Calculated properties

KCuTe (space group P4/nmm, tetragonal) by DFT-LDA (remark: doubtful) -> average high-frequency dielectric constant 8.443, directionally averaged long-wavelength refractive index 2.906